Simulation summary

crystal & symmetry & method & result \\
\hline
Fe$_6$GaMn & P$\bar{6}$m2, hexagonal & r²SCAN & ρλ along the worst axis 21.7 ×10⁻¹⁶ Ω m²; transport spin polarization P$_t$ 50 % \\
NiPTm & P6$_3$/mmc, hexagonal & r²SCAN & ρλ along the worst axis 17.8 ×10⁻¹⁶ Ω m² \\
La$_2$NPRu & P4/nmm, tetragonal & r²SCAN & ρλ along the worst axis 26.0 ×10⁻¹⁶ Ω m² \\
Mg$_3$Pd$_4$Ti & P4/mmm, tetragonal & r²SCAN & ρλ along the worst axis 11.1 ×10⁻¹⁶ Ω m² \\
La$_2$PdS$_5$Zr & Cmc2$_1$, orthorhombic & r²SCAN & ρλ along the worst axis 767 ×10⁻¹⁶ Ω m² \\
Ca$_2$NiSi$_3$ & Fmmm, orthorhombic & r²SCAN & ρλ along the worst axis 44.4 ×10⁻¹⁶ Ω m² \\
Ag$_2$Au$_8$Sb & P4/mmm, tetragonal & r²SCAN & ρλ along the worst axis 13.2 ×10⁻¹⁶ Ω m² \\
Al$_3$CuLa$_2$ & Fmmm, orthorhombic & r²SCAN & ρλ along the worst axis 26.4 ×10⁻¹⁶ Ω m² \\
CuLaSi & P6$_3$/mmc, hexagonal & r²SCAN & ρλ along the worst axis 86.9 ×10⁻¹⁶ Ω m² \\
AuCa$_4$In & C2/c, monoclinic & r²SCAN & ρλ along the worst axis 30.5 ×10⁻¹⁶ Ω m² \\
La$_5$N$_2$Pt$_2$ & Ima2, orthorhombic & r2SCAN+rVV10 & ρλ along the worst axis 50.2 ×10⁻¹⁶ Ω m² \\
ordered YPt$_2$In$_{0.5}$Al$_{0.5}$ & P$\bar{3}$m1, trigonal & r²SCAN & ρλ along the worst axis 18.3 ×10⁻¹⁶ Ω m² \\